{"formula": "ScNi4As2 (001) surface", "sg": "P4_2/mnm", "case": "5.6 Å film", "xc": "PBEsol", "calculated band gap Eg [eV]": 0.00}
{"formula": "Rb8Na4BiAs3", "sg": "Imm2", "xc": "HSEsol", "calculated band gap Eg [eV]": 0.47}
{"formula": "Be2Zn2Te3S", "sg": "Cm", "xc": "GW (G0W0@r2SCAN)", "calculated band gap Eg [eV]": 2.18}
{"formula": "Ti2NbVPt12", "sg": "I4/mmm", "xc": "r2SCAN", "calculated band gap Eg [eV]": 0.00}